Simulation summary

Co₀.₅Rh₀.₅Al (No. 221), random solid solution by r²SCAN -> mean sizes of spin moments in atomic spheres (Co) 0.78 μB, mean sizes of spin moments in atomic spheres (Rh) 0.06 μB
diamond cubic Si, substitutional bismuth dopant next to an oxygen interstitial (Bi(Si)–Oᵢ) by r²SCAN -> binding energy (positive if they attract) (Bi_Si(+1) + O_i(0) → Bi_Si–O_i(+1)) -0.04 eV
alpha-MoO₃ (No. 62), oxygen self-interstitial (Oᵢ) by HSE06 -> zero phonon line (hole capture at charge 0) 1.84 eV, relaxation energy (hole capture at charge 0) 1.33 eV
wurtzite AlN (No. 186), silicon atom occupying an aluminum lattice site next to an aluminum vacancy (Si(Al)–V(Al)) by HSE06 -> net spin moment (charge 0) 2 μB, net spin moment (charge -1) 1 μB, net spin moment (charge -2) 0 μB
ScAlTeO6 (P-31c), Al vacancy by r²SCAN with HSE06 band edges (remark: further charges may be stable) -> unpaired electrons (charge +2) 1, unpaired electrons (charge +1) 0.00, unpaired electrons (charge -1) 0.00, unpaired electrons (charge -2) 1, unpaired electrons (charge -3) 0.00
monoclinic ZrO₂, lead atom occupying a zirconium lattice site (Pb(Zr)) by DD-RSH-CAM -> transition level above valence band (0/-2) 3.67 eV, transition level below conduction band (0/-2) 2.60 eV
CaCuAs (No. 194), electron trapped by its own lattice distortion by r²SCAN (remark: no self-trapped carrier was found) -> trapping energy 0.00 eV
W₃Te₂Se₄ (No. 187), tellurium-on-tungsten antisite defect (Te(W)), on the 1a site, fractional coordinates 0, 0, 0 by r²SCAN+rVV10 with HSE06 band edges (remark: further charges may be stable) -> zero phonon line (electron capture at charge +1) 0.63 eV, relaxation energy (electron capture at charge +1) 0.07 eV, emission peak if radiative (electron capture at charge +1) 0.56 eV, emission width at 300 K (electron capture at charge +1) 0.14 eV
Hf₃Ge₂ (No. 127), Ge/Hf site exchange, charge: 0 by r²SCAN (remark: ends as another defect, in which an exchanged atom lies far from the site that it was given) -> energy to exchange two nearby atoms 4.79 eV
K₂LiInAs₂ (No. 64), potassium-on-lithium antisite defect (K(Li)), under the most favorable growth conditions for the defect by r²SCAN+rVV10 with HSE06 band edges -> formation energy with Fermi level at valence band top (charge 0) 0.85 eV, formation energy with Fermi level at valence band top (charge -1) 2.89 eV
SrAl₄ (No. 139), neutral strontium vacancy (V(Sr)), Sr-rich by r²SCAN -> defect formation energy 2.80 eV
wolframite-type ScTaO₄, tantalum-on-scandium antisite defect (Ta(Sc)) by r²SCAN with HSE06 band edges -> transition level above valence band (+2/+1) 4.55 eV, transition level below conduction band (+2/+1) 1.25 eV, transition level above valence band (+1/0) 4.93 eV, transition level below conduction band (+1/0) 0.87 eV, transition level above valence band (0/-1) 5.31 eV, transition level below conduction band (0/-1) 0.50 eV